a-InZnO (In:Zn = 1:3), Zn atom (bonded to 4 O; 2.99 Å from the defect) at an O vacancy holding one H (charge -1; as H on metal; the missing O was bonded to 1 In and 3 Zn; nearest metals In at 1.5 Å, Zn at 1.8 Å, Zn at 1.9 Å, Zn at 2.2 Å and In at 3.3 Å) / LAK on r²SCAN geometries (remark: such values missed their lab check; a learned potential made the glass; it may ionize in a larger cell; metals trap two of the electrons, and in HSE06 such forms are almost never as stable as charge +1) / zinc-67 quadrupolar coupling C_Q: -27.0 MHz
a-GaZnO (Ga:Zn = 1:5), Zn atom (bonded to 5 O; 3.24 Å from the defect) at interstitial H (charge -1; as a hydroxyl; nearest metals Zn at 2.4 Å, Zn at 2.6 Å, Zn at 2.7 Å, Zn at 2.7 Å and Zn at 2.7 Å) / r2SCAN meta-GGA (remark: such values missed their lab check; a learned potential made the glass; metals trap two of the electrons, and in HSE06 such forms are almost never as stable as charge +1; includes a lasting rearrangement of the glass) / zinc-67 quadrupolar coupling C_Q: -21.4 MHz / ηQ: 0.81